Computed values

## Sn5Te6 (space group C2/m, monoclinic), antimony-on-tin substitution (Sb_Sn) (site 1 of 3), 1 of 15 replaced
r²SCAN+rVV10 results
substitution energy E_sub: 0.3 eV

## SrCu2O2 (space group #141), B-for-Cu substitution, on 1 of 12 sublattice sites
DFT-HSE06 results
substitution energy E_sub: -0.3 eV

## Sc3AlO6 (space group C2/m, monoclinic), zirconium-on-scandium substitution (Zr_Sc) (5-fold site), 1 of 12 replaced
PET-OMat-S (machine-learned potential) results
substitution energy E_sub: 0.6 eV

## CsMgTlCl6 (space group P312, trigonal), sulfur-on-chlorine substitution (S_Cl), 1 of 18 replaced
r²SCAN+D3(BJ)-ATM results
substitution energy E_sub: 2.6 eV

## tetragonal rutile SnO2, zirconium-on-tin substitution (Zr_Sn), 1 of 16 replaced
DFT-HSE06 results
substitution energy E_sub: -5.4 eV

## Sr4PSe2 (space group Cmcm), As substituting for P, 1 in 6
r²SCAN+SOC results
remark: doubtful: it includes the strain energy of another functional's geometry
substitution energy E_sub: -0.3 eV

## Ru2AlSi (space group P4/mmm), Fe substituting for Ru, 1 in 16
PET-OMat-S (machine-learned potential) results
substitution energy E_sub: 0.7 eV

## MgRuRhSi (space group F-43m, cubic), tin-on-silicon substitution (Sn_Si), 1 of 8 replaced
PET-OMAD-S (machine-learned potential) results
substitution energy E_sub: 1.1 eV